Computed values

Compound, Symmetry, System, Theory, Remark, Electron effective mass [electron masses]
In2SiS2Se, #2, "2D sheet, 2 layers", r²SCAN+rVV10, doubtful, 0.75
strontium metasilicate (SrSiO3), #33, -, DFT (PBEsol), -, 0.49
LaH2I, #164, "2D sheet, 1 layer", PBEsol+D3, -, 1.35
MgCd2STe2, #156, -, HSEsol, -, 0.16
Ge2SnF8, C2/m, "sheet, 3 layers", r²SCAN+rVV10+SOC, -, 1.10
InGa2Te2Se, #8, "2D sheet, 1 layer", PBEsol+D3, -, 0.27
Mg2GeO4, Fd-3m, -, DFT (r2SCAN), -, 0.35
Zn3Se2Te, I-4m2, -, PBEsol+U, -, 0.10